Calculated properties

TaRuP (100) (Pnma, orthorhombic), P termination above Ru | DFT-r2SCAN | tensile surface stress averaged over directions 1.4 N/m